Simulation summary

- AlN with dual cation substitution by Ga (8.33%) and Y (8.33%) in the layered-hexagonal (h-BN-type) phase, layers held planar, stress-free, one quasi-random Al40Ga4Y4N48 cell: HSE06 on r2SCAN+rVV10 geometries (remark: this method missed its lab check) calculated band gap E_g (counting any defect levels) 3.92 eV
- interstitial O atom in the vicinity of the a-Al2O3/a-InGaZn4O7 interface, 0.1 Å into the amorphous Al2O3 from interface 1, bonded to 2 O at charge +2, bonded to 2 Al + 3 Zn at charge -2: HISS (remark: one site in one model; a metastable level in HSE06; its depth differs with its charge; the same calculation in HSE06 missed its lab check) +2/+1 trap level above the valence band edge of amorphous InGaZn4O7 1.13 eV
- SiH3(NiPr2) adsorbate on a bare m-HfO2(001) slab, coverage 0.95 per nm², intact: RPBE-D3//r2SCAN+rVV10 (remark: not checked against measurements; the surface is metastable, as it has a lower form; at best metastable, as a reacted form is lower in r2SCAN+rVV10; a bond of the surface opens) E_ads (negative for stable adsorption) -1.68 eV
- amorphous InGaZnO_x (In/Ga/Zn molar ratio 1/4/1), O atom (bonded to 1 In and 2 Ga; to 3 Ga without the defect; 2.86 Å from the defect) at an O vacancy (charge +2; the missing O was bonded to 1 In and 2 Ga; nearest metals In at 1.8 Å, Ga at 2.2 Å, Ga at 2.5 Å, In at 3.2 Å and Ga at 3.5 Å): LAK on r2SCAN geometries (remark: such values missed their lab check; a learned potential made the glass; includes a lasting rearrangement of the glass) nuclear quadrupole coupling constant C_Q of ¹⁷O 5.82 MHz
- atomic O at the stepped Ru(10-15) surface, the most weakly bound atom of an adsorbed layer of 4.9 O atoms/nm² (5 per cell), with the others left on the surface, most stable site: rev-vdW-DF2 height of the oxygen atom over the uppermost atoms of the pristine surface 0.78 Å, O–Ru NN distance 1.99 Å, shortest distance from this oxygen atom to another oxygen atom of the layer 2.71 Å, QTAIM charge of O -0.80 e
- WSe2, recoiling Se atom, 2H polytype, bonded to 3 W, 150-atom cell at 0 K, at r2SCAN+rVV10's lattice, kicked about 3° off [0001], 47° from pointing at a bonded neighbour, on a line that passes 0.2 Å from the Se atom 3.3 Å ahead: r2SCAN molecular dynamics maximum kinetic energy of any atom other than the PKA at a recoil energy of 39.1 eV 18.8 eV, maximum kinetic energy of any atom other than the PKA at a recoil energy of 42.8 eV 22.7 eV
- bare CoSi2(111) slab whose topmost trilayer is Si–Co–Si, N atom (bonded to 2 C and Al, and to Si of the surface; one of 2 alike) of intact adsorbed Al(NMe2)3, coverage 0.91 per nm²: PBEsol ΔSCF on r2SCAN+rVV10 geometries (remark: not checked against measurements) core-level N 1s binding-energy shift (relative to N bonded to 2 C and Al in gaseous Al(NMe2)3, after adding the adsorbate-free surface's work function) 0.74 eV
- surface reaction SiH4* → SiH3* + H* on the (110) face of CsCl-type RuSi with mixed Ru–Si termination and 2.1 preadsorbed C(CH2)3 per nm², 0.97 nm² cell, tmm: trimethylenemethane: RPBE//rev-vdW-DF2 (remark: the clean surface's value is doubtful) transition-state energy relative to that on the clean surface, both referenced to the gas phase -0.03 eV
- Al2SbAs [P-4m2], interstitial Mo, an ordered alloy: HSE06 hybrid DFT (remark: a lower state may be missing; this method missed its lab check on levels) ZPL energy for hole capture by the 0 charge state 0.83 eV, reorganisation energy λ for hole capture by a centre of charge 0 0.12 eV, average phonon energy for hole capture in charge state 0 39 meV, lower-bound estimate of the Huang–Rhys parameter S for hole trapping in charge state 0 3.0, classical barrier height E_b for nonradiative h⁺ capture at q = 0 1.10 eV, PL band maximum ħω_max for radiative capture of a VBM hole in charge state 0 0.72 eV
- nickel disilicide (NiSi2), [11-2]-oriented open step edge on the (111) face, fluorite structure, unreconstructed, terrace ending in a whole Si-Ni-Si layer, one layer high, from the vicinal (375) surface with terraces 9.5 Å wide, second lowest-energy edge termination in PBEsol at midway chemical potentials, whose least coordinated atom is Si with 5 neighbours, stoichiometric, for the Si atom with 5 neighbours within 2.80 Å: DFT (PBEsol) atomic shift from the bulk-truncated position perpendicular to the vicinal plane (positive toward the vacuum) -0.09 Å, mean signed deviation of bond lengths from their bulk values -2.6 %
- Ga vacancy near the interface between Al2SiO5 and GaN(0001), 1.5 Å into the GaN from interface 2, the N face, (000-1), of GaN against Al2SiO5, at a site bonded to 4 N: HSE06 hybrid DFT (remark: one site in one model; this method missed its lab check) one third of the trace of the 14N hyperfine tensor A, atom with the most spin, charge state 0 11.3 MHz
- a-InGaO (In:Ga = 2:1), O atom (neighbours Ga at 1.90 Å (which has 5 O), Ga at 1.91 Å (4 O), In at 2.25 Å (6 O), In at 2.43 Å (6 O); 3.97 Å from the defect) at an O vacancy (charge +2; the missing O was bonded to 1 In and 2 Ga; nearest metals Ga at 2.1 Å, In at 2.4 Å, Ga at 2.6 Å, In at 3.3 Å and In at 3.3 Å), 1 eV broadening, energy scale calibrated to ZnO's measured peak: r2SCAN with half a core hole (remark: such values missed their lab check; a learned potential made the glass) rising-edge energy at 0.25 Mb in the O K-edge absorption spectrum 532.23 eV, O K-edge XAS intensity-weighted average energy (IWAE, 528–548 eV) 539.10 eV, energy of the 1st of 2 peaks in the oxygen K-edge X-ray absorption spectrum 534.4 eV, energy position of oxygen K-edge XANES peak 2 of 2 538.2 eV
- amorphous In-Ga-Zn oxide (In:Ga:Zn = 3:1:2), O atom (bonded to 2 In, 1 Ga and 1 Zn; 3.49 Å from the defect) at an O vacancy (charge 0; the missing O was bonded to 4 In; nearest metals In at 2.0 Å, In at 2.1 Å, In at 2.2 Å, In at 2.6 Å and Ga at 3.5 Å): r2SCAN meta-GGA (remark: such values missed their lab check; a learned potential made the glass; includes a lasting rearrangement of the glass) nuclear quadrupole coupling constant C_Q of ¹⁷O 2.38 MHz, η (EFG) 0.74
- silicon (Si), fluorine interstitial paired with a substitutional tin dopant (F_i–Sn_Si), net spin 0 μB at charge +1 and 1 μB at charge 0, in a metastable form at charge +1: HSE06 hybrid DFT (remark: it has rearranged away from the named sites; one charge is never the lowest (negative U); the pair isn't bound at some charges; from an extrapolated curve; such values missed their lab check) reorganisation energy λ for q = 0, starting at the q = +1 equilibrium geometry 0.09 eV, Huang–Rhys factor for lattice relaxation after the charge-state change +1 → 0, evaluated in charge state 0 8.6
- amorphous In-Ga oxide (In:Ga = 1:5), Ga atom (bonded to 4 O; 3.59 Å from the defect) at interstitial H (charge -1; as a hydroxyl; nearest metals Ga at 2.5 Å, Ga at 2.5 Å, Ga at 2.6 Å, Ga at 2.6 Å and Ga at 2.9 Å): HSE06 on r2SCAN geometries (remark: such values missed their lab check; a learned potential made the glass; metals trap two of the electrons, and in HSE06 such forms are almost never as stable as charge +1; includes a lasting rearrangement of the glass) ⁷¹Ga quadrupolar coupling constant C_Q -20.4 MHz
- extra Tl atom in fluorosilicate glass (SiOF) with 7% F, charge +1, mean over cells: r2SCAN meta-GGA (remark: not checked against measurements; the glass is a bond-switching model) activation barrier for moving 10 Å from the ground-state site 1.14 eV
- oxygen interstitial (O_i) in amorphous In-Zn oxide with In:Zn = 1:5, mean over sites: HISS + transition-state theory with r2SCAN prefactors (remark: a learned potential made the glass; not checked against measurements; it may sooner change its charge at most sites; a lower hop is often missed) log10 of the lowest-barrier jump rate of the surplus oxide ion, s⁻¹, charge state -2, T = 100 °C -2.8, log10 of the lowest-barrier jump rate of the surplus oxide ion, s⁻¹, charge state -2, T = 250 °C 1.7, log10 of the lowest-barrier jump rate of the surplus oxide ion, s⁻¹, charge state -2, T = 400 °C 4.2
- the reaction WO2Cl2(g) + 3 HCOOH(g) → W(s) + 3 CO2(g) + 2 HCl(g) + 2 H2O(g): ωB97M-V with measured sublimation enthalpies (remark: this method missed its lab check) change in enthalpy on reaction, ΔH, at 298 K -0.47 eV
- gas-phase dissociative ionization e⁻ + SiCl3(hfac) → SiCl2(hfac)⁺ + Cl + 2 e⁻, hfac: hexafluoroacetylacetonato: r2SCAN-D4//ωB97X-D3(BJ) (remark: not checked against measurements) 0 K thermochemical threshold energy 10.01 eV
- gaseous Te(OH)2, name: dihydroxotellurium: binary-encounter-Bethe (BEB) theory on G0W0 levels//ωB97X-D3(BJ) (remark: not checked against measurements) total electron-impact ionization cross section Q_ion(10 eV) 0.413 Å², total electron-impact ionization cross section Q_ion(12 eV) 0.939 Å², total electron-impact ionization cross section Q_ion(15 eV) 2.06 Å², total electron-impact ionization cross section Q_ion(20 eV) 3.96 Å², total electron-impact ionization cross section Q_ion(30 eV) 6.57 Å², total electron-impact ionization cross section Q_ion(50 eV) 8.65 Å²
- aluminum nitride (AlN), nitrogen interstitial (N_i), net spin 1 μB at charge +2 and 2 μB at charge +1: r2SCAN meta-GGA (remark: one charge would lose its carrier to a band; this method missed its lab check) (2+/+) defect level above the top of the valence band -0.02 eV, (2+/+) defect level below the bottom of the conduction band 4.93 eV
- vapor-phase ligand metathesis of PtCl2(CO)2 with Al(C2H5)3 giving Pt(C2H5)Cl(CO)2 and Al(C2H5)2Cl: ωB97M-V//ωB97X-D3(BJ) Eckart tunnelling correction κ for the highest-energy TS at 100 °C 1, Eckart tunnelling correction κ for the highest-energy TS at 200 °C 1, Eckart tunnelling correction κ for the highest-energy TS at 300 °C 1, Eckart tunnelling correction κ for the highest-energy TS at 400 °C 1
- adsorbate-free GaP(110), etch step NF3(g) → F (on 1 Ga) + NF2 (on 1 P) (NF3 breaking its N-F bond), 1.25 nm² cell: transition-state theory on HSE06-D3(BJ)//r2SCAN+rVV10 (remark: not checked against measurements) log10(rate/s⁻¹) per free site, from the gas at 1 Torr and 25 °C -1.2, log10(rate/s⁻¹) per free site, from the gas at 1 Torr and 250 °C 0.4, log10(rate/s⁻¹) per free site, from the gas at 1 Torr and 600 °C 1.4, log10 of the kinetic constant in s⁻¹ for the adsorbed molecule passing over the barrier at 25 °C 6.7, log10 of the kinetic constant in s⁻¹ for the adsorbed molecule passing over the barrier at 250 °C 9.2
- bare GaN(11-20) surface, neutral B atom on Ga's site, 1.14 nm² cell: ωB97M-V//r2SCAN+rVV10 (remark: r2SCAN+rVV10 missed its lab check) ΔE_seg, 5th atomic layer → surface layer (< 0 if favourable) -2.19 eV, ΔE_seg, 5th → 2nd atomic layer (< 0 if favourable) -0.37 eV, energy change on moving the solute from the fifth to the third atomic layer (negative if favourable) 0.01 eV, E_seg(5→4) (negative = favourable) -0.09 eV
- Al7BN8 [Cm, #8], palladium at the boron position (Pd_B), an ordered alloy: HSE06 hybrid DFT full width at half maximum of the emission band at 300 K for hole capture at charge -2 0.54 eV
- amorphous InGaZnO_x (In/Ga/Zn molar ratio 5/1/6), Zn atom (neighbours O at 1.95, 1.97 and 2.04 Å; H at 1.61 Å; nearest metal Zn at 2.80 Å; 1.61 Å from the defect) at an O vacancy holding two H (charge 0; as two H on metals; the missing O was bonded to 1 In and 2 Zn; nearest metals Zn at 1.9 Å, In at 2.1 Å, Zn at 2.1 Å, Zn at 2.8 Å and Zn at 3.0 Å): HSE06 on r2SCAN geometries (remark: such values missed their lab check; a learned potential made the glass; includes a lasting rearrangement of the glass; the sign means little, as η is near 1) zinc-67 quadrupolar coupling C_Q -16.1 MHz, η (EFG) 0.94
- the third intermediate in the aqueous cleavage of the Si-N bond of Si(CH3)(NH2)2-NHSiH3 (a cluster model of SiCN) by HF with HCl, 3 further explicit waters, etchant at 1 mol/L, its parts already together, associative path; at this point: adduct: ωB97M-V/SMD//B3LYP-D4 WBI(Si–N_leaving) 0.46, partial charge on the central Si from IAO population analysis 1.72 e, IAO-derived partial atomic charge on the N being displaced -0.95 e, Wiberg bond index of the newly formed Si–F bond 0.57
- am-In2O3, O atom (of a hydroxyl; neighbours In at 2.22 Å (which has 6 O), In at 2.25 Å (6 O), In at 2.27 Å (6 O); H at 0.985 Å; 0.98 Å from the defect) at interstitial H (charge +1; as a hydroxyl; nearest metals In at 2.4 Å, In at 2.7 Å, In at 2.8 Å, In at 2.9 Å and In at 3.7 Å): r2SCAN meta-GGA (remark: such values missed their lab check; a learned potential made the glass) nuclear quadrupole coupling constant C_Q of ¹⁷O -4.48 MHz, η (EFG) 0.26
- gaseous Ru(allyl)Cl(CO), name: (allyl)(carbonyl)chlororuthenium: G0W0@ωB97X-D3(BJ)//ωB97X-D3(BJ) (remark: not checked against measurements) negative of the energy of occupied level 1 relative to vacuum, counted from the highest, degenerate levels grouped 8.6 eV, negative of the energy of occupied level 2 relative to vacuum, counted from the highest, degenerate levels grouped 9.3 eV, negative of the energy of occupied level 3 relative to vacuum, counted from the highest, degenerate levels grouped 9.5 eV, negative of the energy of occupied level 4 relative to vacuum, counted from the highest, degenerate levels grouped 10.3 eV, negative of the energy of occupied level 5 relative to vacuum, counted from the highest, degenerate levels grouped 11.2 eV, negative of the energy of occupied level 6 relative to vacuum, counted from the highest, degenerate levels grouped 11.4 eV
- the reaction Ti(CH3CH(CH3)O)4* → Ti(CH3CH(CH3)O)3(CH3C(CH3)O)* + H* on Si-terminated C54-TiSi2(111) precovered with 4.4 I per nm², 1.82 nm² cell: rev-vdW-DF2 d(C–H) at the transition state for the bond being cleaved 1.91 Å, ν‡ (magnitude of the imaginary frequency, fixed slab) 208 1/cm, net adsorbate charge at the transition state from Bader analysis -0.03 e, ZPVE correction to the forward barrier height -0.15 eV
- amorphous SiO2 after drying, with 1.4 free OH/nm² and exposed, strained Si centers, Ru atom (bonded to H and 10 C) of intact adsorbed (benzene)(1,3-cyclohexadiene)ruthenium, coverage 0.69 per nm²: PBEsol ΔSCF on r2SCAN+rVV10 geometries (remark: its lab check passed, but had no case like this; one small patch, and a learned potential made the glass; the surface is metastable, as it has a lower form; its calibration, in a metal, may not carry over; less sure for a transition metal in a compound) Ru 3d5/2 BE (vs. E_vac of the adsorbate-free surface, one-point calibration to experiment) 287.65 eV
- the gas-phase dissociative electron attachment e⁻ + InMe2(dmp) → InMe2⁻ + dmp, dmp: 3-dimethylaminopropyl: CCSD(T)//ωB97X-D3(BJ) (remark: not checked against measurements) 0 K thermochemical threshold energy 2.05 eV